Computed values

NaReCl6 (space group R-3) by DFT-PBEsol → calculated VBM–CBM gap 0.00 eV
LaHgAsO (space group P4/nmm) by DFT-PBEsol → atomic volume 20.0 Å3/atom